{"compound": "Ti5Si3(10-10) on top of Lu2WO6(001)", "method": "r²SCAN+rVV10", "remark": "this method failed a lab check: work of separation", "work per unit area to separate the interface into two free surfaces [J m-2]": 3.80}
{"compound": "NaBr(100) on top of KAuO2(010)", "method": "r²SCAN+rVV10", "work per unit area to separate the interface into two free surfaces [J m-2]": 0.172, "shortest nearest-neighbor distance across the interface [Å]": 3.41, "interfacial dipole shift [eV]": 0.309}
{"compound": "Ag(110) on top of Ru(10-10), lattice match 3", "method": "r²SCAN+rVV10", "work per unit area to separate the interface into two free surfaces [J m-2]": 2.77, "shortest nearest-neighbor distance across the interface [Å]": 2.60, "contact potential Vc [eV]": -0.599}
{"compound": "ZnGeO3(0001) on top of Sr4As2O(101)", "method": "r²SCAN+rVV10", "work per unit area to separate the interface into two free surfaces [J m-2]": 1.79, "shortest nearest-neighbor distance across the interface [Å]": 2.38, "interfacial dipole shift [eV]": 1.28}
{"compound": "GaN covered by a-P0.7Mg0.3O2.05", "method": "r²SCAN with hybrid band edges", "remark": "a learned potential made the glass", "VBO (hole barrier) [eV]": 2.16}
{"compound": "Ni2Si(001) on top of monoclinic HfZrO4(001) [ferroelectric hafnia (100)], lattice match 4", "method": "r²SCAN+rVV10", "shortest nearest-neighbor distance across the interface [Å]": 1.70, "interfacial dipole shift [eV]": 0.781}
{"compound": "InP(110)/Ge(100), lattice match 2", "method": "r²SCAN+rVV10 with HSE06 band edges", "valence band offset Ev(film) − Ev(substrate) [eV]": -0.904, "conduction band offset Ec(film) − Ec(substrate) [eV]": -0.193, "experiment": "the interface of Ge with InP: valence band offset = 0.64 eV (in size, (110) face, amorphous Ge overlayer, photoemission), conduction band offset = 0.04 eV (in size, (110) face, amorphous Ge overlayer, photoemission)"}
{"compound": "GeF2(100) on top of Cu2HgGeS4(110)", "method": "r²SCAN+rVV10", "work per unit area to separate the interface into two free surfaces [J m-2]": 0.319, "shortest nearest-neighbor distance across the interface [Å]": 2.06, "interfacial dipole shift [eV]": -0.449}
{"compound": "F-43m GaSb(110) on Fm-3m ZrO2(110)", "method": "r²SCAN+rVV10 with HSE06 band edges", "valence band offset Ev(film) − Ev(substrate) [eV]": 3.51, "conduction band offset Ec(film) − Ec(substrate) [eV]": -0.871}
{"compound": "monolayer α-In2Se3 (octahedral In down)/Fe(100) interface", "method": "r²SCAN+rVV10 with HSE06 band edges", "remark": "the sheet didn't stay whole; this method failed a lab check: a barrier's change between two contacts, against spectra", "electron Schottky barrier [eV]": 0.259, "hole Schottky barrier [eV]": 1.28}
{"compound": "Fd-3m HfW2(100) on P63mc GaN(11-20)", "method": "r²SCAN+rVV10", "shortest nearest-neighbor distance across the interface [Å]": 2.02, "interfacial dipole shift [eV]": -0.544}
{"compound": "β-Ga2O3/β-Al0.25Ga1.75O3 on β-Al0.25Ga1.75O3(010)", "method": "a dielectric-dependent hybrid + SOC", "conduction band offset Ec(second layer) − Ec(first layer) [eV]": 0.234, "theoretical band gap of the first layer [eV]": 5.11, "theoretical band gap of the second layer [eV]": 5.31}